We ran r2SCAN+rVV10 with HSE06 band edges on ZrO2(100) [P4_2/nmc] on a TiPtSn(110) [F-43m] substrate and found that its band offset VBM(ZrO2) − VBM(TiPtSn) is -3.85 eV and its band offset CBM(ZrO2) − CBM(TiPtSn) is 0.640 eV. When Fm-3m DyH2(110) on Cm InGa3N4(010) [wurtzite (11-20)] is calculated with r2SCAN+rVV10 with HSE06 band edges (remark: this method failed a lab check: a barrier's change between two metals on one substrate; 4f levels left out), the electron injection barrier is 0.0338 eV and the hole injection barrier is 2.15 eV. When a WN(10-10) [P-6m2]/MgB7(010) [Imma] junction is calculated with r2SCAN+rVV10, the shortest interatomic distance across the interface is 1.54 Å and the dipole-induced potential shift at the interface is 1.65 eV. When a Hf(0001) [P6_3/mmc]/GaSe(0001) [P-6m2] junction is calculated with r2SCAN+rVV10 (remark: this method failed a lab check: work of separation), the work of separation is 1.78 J m⁻². We ran r2SCAN+rVV10 with HSE06 band edges on Pnma Ca2Si(100) on Fm-3m MgO(100) and found that its band offset VBM(Ca2Si) − VBM(MgO) is 4.31 eV and its band offset CBM(Ca2Si) − CBM(MgO) is -1.71 eV. We ran r2SCAN+rVV10 on a W2C(111) [Pbcn]/HfO2(111) [P2_1/c] junction and found that its shortest interatomic distance across the interface is 2.07 Å and its dipole-induced potential shift at the interface is 0.710 eV. We ran r2SCAN+rVV10 with HSE06 band edges on RbSmO2(10-14) [R-3m] on a BaTiO3(110) [P4mm] substrate (remark: 4f levels left out) and found that its band offset VBM(RbSmO2) − VBM(BaTiO3) is 0.836 eV and its band offset CBM(RbSmO2) − CBM(BaTiO3) is 2.44 eV. When R-3m NaRhO2(0001) on P-3m1 MgCl2(0001) is calculated with r2SCAN+rVV10 with HSE06 band edges, the band offset VBM(NaRhO2) − VBM(MgCl2) is 5.93 eV and the band offset CBM(NaRhO2) − CBM(MgCl2) is 2.18 eV. We ran r2SCAN+rVV10 with HSE06 band edges on MoSi2(001) [I4/mmm] on top of KLaTe2(10-14) [R-3m] (remark: this method failed a lab check: a barrier's change between two metals on one substrate) and found that its electron injection barrier is 1.06 eV and its hole injection barrier is 0.901 eV. We ran r2SCAN+rVV10 with HSE06 band edges on Si3N4(11-20) [P6_3/m] on an AgScO2(0001) [R-3m] substrate and found that its band offset VBM(Si3N4) − VBM(AgScO2) is -1.77 eV and its band offset CBM(Si3N4) − CBM(AgScO2) is 0.503 eV. When R-3m Ba3Nb2O8(01-12) on I4/mmm Sr3Ti2O7(001) is calculated with r2SCAN+rVV10, the work of separation is 0.709 J m⁻², the shortest interatomic distance across the interface is 2.43 Å and the dipole-induced potential shift at the interface is 0.0129 eV. We ran r2SCAN+rVV10 with HSE06 band edges on BaSe(100) [Fm-3m] on a KO(010) [Cmce] substrate and found that its band offset VBM(BaSe) − VBM(KO) is 0.284 eV and its band offset CBM(BaSe) − CBM(KO) is -1.29 eV. We ran r2SCAN+rVV10 on an Au(001) coating on YOF(0001) and found that its equilibrium interface separation d_eq is 2.68 Å. When OsSi(100) [P2_13] on an AgScO2(01-12) [R-3m] substrate is calculated with r2SCAN+rVV10 with HSE06 band edges, the band offset VBM(OsSi) − VBM(AgScO2) is 1.96 eV and the band offset CBM(OsSi) − CBM(AgScO2) is -0.765 eV. When a LaSb(100) [Fm-3m]/Y2SiO5(10-1) [C2/c] junction is calculated with r2SCAN+rVV10, the shortest interatomic distance across the interface is 2.41 Å and the dipole-induced potential shift at the interface is 0.416 eV. We ran r2SCAN+rVV10 on a Cs2TeBr6(100) [Fm-3m]/ZnO(11-20) [P6_3mc] junction and found that its work of separation is 0.299 J m⁻², its shortest interatomic distance across the interface is 2.54 Å and its dipole-induced potential shift at the interface is -1.24 eV. When a MgAl2O4(110) [Fd-3m]/Li2Te(110) [Fm-3m] junction is calculated with r2SCAN+rVV10, the work of separation is 0.821 J m⁻², the shortest interatomic distance across the interface is 1.83 Å and the dipole-induced potential shift at the interface is 0.183 eV. When a RuB2(110) [Pmmn]/SrZn2As2(10-11) [P-3m1] junction is calculated with r2SCAN+rVV10 (remark: this method failed a lab check: work of separation), the work of separation is 1.21 J m⁻². We ran r2SCAN+rVV10 with HSE06 band edges on InGaSb2(100) [P-4m2] [zincblende (110)] on a SnSb2Te4(0001) [R-3m] substrate and found that its band offset VBM(InGaSb2) − VBM(SnSb2Te4) is 0.457 eV and its band offset CBM(InGaSb2) − CBM(SnSb2Te4) is 0.351 eV. When Ag(100) [Fm-3m] on top of Ba2CaWO6(001) [I4/m] is calculated with r2SCAN+rVV10 with HSE06 band edges (remark: this method failed a lab check: a barrier's change between two metals on one substrate), the electron injection barrier is 0.784 eV and the hole injection barrier is 3.46 eV. When Rh(100) [Fm-3m] on top of AgGaS2(101) [I-42d] is calculated with r2SCAN+rVV10 with HSE06 band edges (remark: this method failed a lab check: a barrier's change between two metals on one substrate), the electron injection barrier is 0.955 eV and the hole injection barrier is 1.32 eV. We ran r2SCAN+rVV10 on a RuSb2(110) [Pnnm]/SiC(110) [F-43m] junction and found that its work of separation is 2.13 J m⁻², its shortest interatomic distance across the interface is 2.17 Å and its dipole-induced potential shift at the interface is -1.06 eV. We ran r2SCAN+rVV10 on Im-3m Fe(110) on Pnma MoO3(100) (remark: this method failed a lab check: work of separation) and found that its work of separation is 2.04 J m⁻². We ran r2SCAN+rVV10 on a bilayer of TaNi2TeSe and found that its interlayer normal stiffness is 53.8 GPa/nm, its shear stiffness K_s is 14.4 GPa/nm and its van der Waals gap (nucleus to nucleus) is 3.28 Å.